Computed values

Calculations on a 2D sheet of tantalum(IV) sulfide (TaS2) (+0.8% biaxial strain in its plane) with DFT (LDA) yield a work function Φ of 5.26 eV.
Calculations on a 2D sheet of iron monotelluride (FeTe) with DFT (PBE) yield a work function Φ of 4.27 eV.
Calculations on a 2D sheet of tungsten telluride (WTe2) with rev-vdW-DF2 yield a work function Φ of 4.62 eV.
With DFT (PBE), we obtain for a 2D sheet of ordered ZrTe1.5Se0.5 a work function Φ of 4.90 eV.
Calculations on a 2D sheet of titanium(IV) selenide (TiSe2) with r2SCAN+SOC (remark: doubtful) yield a work function Φ of 5.43 eV.
Calculations on a 2D sheet of ordered Zr0.5Ti0.5Se2 (-0.5% biaxial strain in its plane) with DFT (PBE) yield a work function Φ of 5.29 eV.
With DFT (PBE), we obtain for a 2D sheet of HfSnSe2Te2 (remark: doubtful) a work function Φ of 5.43 eV.
With DFT (PBE), we obtain for a 2D sheet of WHfTe4 (on the lattice of WMoTe4) a work function Φ of 4.77 eV.
Calculations on a 2D sheet of nickel monoxide (NiO) (-2.4% uniaxial strain in its plane, at right angles to a shortest lattice vector) with DFT (PBEsol) yield a work function Φ of 4.94 eV.
Calculations on a 2D sheet of PtTa2S4Se2 with DFT (PBEsol) (remark: doubtful) yield a work function Φ of 5.26 eV.
With hybrid DFT (HSE06), we obtain for a sheet of ZrTiTe4 a work function Φ of 4.87 eV.
With revPBE, we obtain for a sheet of TiSTe a work function Φ of 4.98 eV.
Calculations on a 2D sheet of diindium tritelluride (In2Te3) (+0.75% biaxial strain in its plane) with DFT (LDA) yield a work function Φ of 5.55 eV.
With DFT (PBE), we obtain for a sheet of FeRhO4 (on the lattice of FeCoO4) a work function Φ of 7.37 eV.
Calculations on a 2D sheet of MoSSe with PW91 (remark: doubtful) yield a work function Φ of 4.46 eV.
With DFT (LDA), we obtain for a sheet of SnHgSeTe (remark: doubtful) a work function Φ of 4.98 eV.
With MS2, we obtain for a 2D sheet of ordered W0.5Mo0.5Te2 a work function Φ of 4.53 eV.
Calculations on a sheet of ReMoTe4 with rev-vdW-DF2 yield a work function Φ of 4.42 eV.
With DFT (PBE), we obtain for a 2D sheet of TaWSe4 a work function Φ of 5.30 eV.
With DFT (PBE), we obtain for a 2D sheet of Mo3Nb2VS12 (-3% biaxial strain in its plane) a work function Φ of 5.94 eV.
Calculations on a 2D sheet of NbWTe4 with DFT (r2SCAN) yield a work function Φ of 5.06 eV.
Calculations on a 2D sheet of VWSe4 with DFT (PBE) (remark: doubtful) yield a work function Φ of 5.33 eV.
Calculations on a 2D sheet of niobium disulphide (NbS2) (on the lattice of NbSe2) with DFT (PBEsol) yield a work function Φ of 6.19 eV.
With DFT (LDA), we obtain for a 2D sheet of Sn2Ge2S4TeSe3 (+1.6% biaxial strain in its plane) (remark: doubtful) a work function Φ of 5.93 eV.
With DFT (PBE), we obtain for a 2D sheet of CuZnPCl (on the lattice of MnZnPCl) (remark: doubtful) a work function Φ of 5.15 eV.
With DFT (PBE), we obtain for a 2D sheet of TiSnS4 (remark: doubtful) a work function Φ of 6.42 eV.
Calculations on a sheet of TaTe2 with DFT (LDA) yield a work function Φ of 5.16 eV.
Calculations on a 2D sheet of TiSnSSe3 (+1% uniaxial strain along a shortest lattice vector) with DFT (PBE) yield a work function Φ of 5.67 eV.
Calculations on a 2D sheet of ZrSnSe2Te2 (+1.5% biaxial strain in its plane) with DFT (PBE) (remark: doubtful) yield a work function Φ of 5.65 eV.
With DFT (PBEsol), we obtain for a 2D sheet of ordered WS0.5Se1.5 (+1% biaxial strain in its plane) a work function Φ of 5.13 eV.
With DFT (PBEsol), we obtain for a 2D sheet of HfTiS2Se2 a work function Φ of 5.38 eV.
With SCAN, we obtain for a 2D sheet of niobium(IV) selenide (NbSe2) (-1% uniaxial strain along a shortest lattice vector) a work function Φ of 5.65 eV.